* In3Ga2AlN6 in P3m1: HSE12s calculated minimum direct band gap 1.365 eV